## H-passivated Ge(110) (one H per top Ge atom) in which 8.8 H/nm² have been swapped for Cl, removal of one surface atom as GeCl4(g), 1.36 nm² supercell
RPBE//r2SCAN+rVV10 results
remark: not checked against measurements; an upper bound
energy of removal at the most favourable site found, using surface ligands where any are needed: -0.87 eV

## 4H-SiC(0001)–H (one H per topmost Si) after Br substitution at 12.2 sites per nm², removal of one surface atom as SiBr4(g), 0.98 nm² supercell
r2SCAN+rVV10 results
remark: not checked against measurements; a rebuilt layer, which a real surface needn't reach; an upper bound; on the hexagonally stacked one of this polytype's two terraces
energy of removal at the most favourable site found, using surface ligands where any are needed: -0.02 eV

## ZrN (100) surface, bare before adsorption, with 7.2 × 10¹⁴ Cl atoms/cm² adsorbed, removal of one surface atom as ZrCl4(g), 0.84 nm² supercell
rev-vdW-DF2//r2SCAN+rVV10 results
remark: not checked against measurements; an upper bound
energy of removal at the most favourable site found, using surface ligands where any are needed: 4.47 eV

## Si(111), with one OH on each top Si atom, after replacing 2.6 OH per nm² by Cl, removal of one surface atom as SiCl2(g), 1.15 nm² cell
HSE06//r2SCAN+rVV10 results
remark: not checked against measurements; an upper bound
energy of removal at the most favourable site found, using surface ligands where any are needed: 5.20 eV

## clean Ta(110) surface after uptake of 6.5 Cl atoms/nm², removal of one surface atom as Ta(g), 0.92 nm² supercell
RPBE//r2SCAN+rVV10 results
remark: not checked against measurements; an upper bound
energy of removal at the most favourable site found, using surface ligands where any are needed: 8.28 eV

## initially bare Si0.5Ge0.5(100)-p(2×2) with buckled dimers after adsorption of 4.9 H per nm², removal of one surface atom as GeH4(g), 1.23 nm² supercell
RPBE//r2SCAN+rVV10 results
remark: not checked against measurements; an upper bound; one random arrangement of the alloy
energy of removal at the most favourable site found, using surface ligands where any are needed: 3.74 eV

## clean Rh(111) surface after uptake of 4.0 F atoms/nm², removal of one surface atom as RhF3(g), 0.75 nm² supercell
r2SCAN+rVV10 results
remark: not checked against measurements; an upper bound; its electronic state is in doubt; r2SCAN+rVV10's magnetism here may be an artefact
energy of removal at the most favourable site found, using surface ligands where any are needed: 6.32 eV

## diamond(111), with one H on each top C atom, after replacing 9.1 H per nm² by Cl, removal of one surface atom as CCl(g), 0.88 nm² supercell
HSE06//r2SCAN+rVV10 results
remark: not checked against measurements; an upper bound
energy of removal at the most favourable site found, using surface ligands where any are needed: 8.54 eV